Simulation summary

Hg2BeTe3 [Cmc21], Bi on Te's site | the study of a defect (r2SCAN+rVV10, against HSE06's band edges) | formation energy of the defect with the Fermi level at mid-gap, under growth conditions that favour it: 1.18 eV | defect formation energy at mid-gap on the lowest-energy site under the most favorable growth conditions: 1.18 eV
Ge₂S [No. 63] | r2SCAN+D4 | theoretical density: 4.24 g/cm3 | formation energy ΔE_cp relative to the most competing phases: 76 meV/atom | electronic density of states at the Fermi level N(E_F): 0.00 per eV per atom
Ba2Ag2HfSe5 [C2/m] | r2SCAN+rVV10 | ΔH_f: -1.46 eV per atom
MnGa₂F₆ [No. 74] | r2SCAN+U | magnetic moment: 0.00 μ_B/atom